Simulation summary

When rhombohedral ReOs₃Ir₃ (space group R3m) is calculated with DFT-r2SCAN, the bulk modulus B is 394 GPa.
We ran DFT-r2SCAN on monoclinic gadolinium pyrosilicate (space group P2₁/c) and found that its bulk modulus B is 113 GPa.
When monoclinic Li₃Ca₂PN₄ (space group P2₁/m) is calculated with DFT-r2SCAN, the bulk modulus B is 91 GPa.
When monoclinic lithium metagermanate (space group C2/c) is calculated with DFT-PBEsol, the bulk modulus B is 118 GPa.
We ran DFT-r2SCAN on hexagonal HfTa₂C₃ (space group P6₃mc) and found that its bulk modulus B is 307 GPa.
We ran DFT-r2SCAN on tetragonal Ru₈Al₃Ge₄Si₃ (space group P4/nmm) and found that its bulk modulus B is 211 GPa.
We ran DFT-r2SCAN on BaLa3Sb3 (space group R3c) and found that its bulk modulus B is 43 GPa.
When tetragonal AcCuSb₂ (space group I4/mmm) is calculated with r2SCAN+rVV10, the bulk modulus B is 69 GPa.
When InTiTe2 (space group R-3m) is calculated with r2SCAN+rVV10, the bulk modulus B is 45 GPa.
We ran DFT-r2SCAN on orthorhombic NbRuSi₂ (space group Pnma) and found that its bulk modulus B is 217 GPa.
When monoclinic scandium oxyfluoride (space group P2₁/c) is calculated with DFT-r2SCAN, the bulk modulus B is 156 GPa.
We ran DFT-r2SCAN on CsRh16Al12As4 (space group P4/mmm) and found that its bulk modulus B is 53 GPa.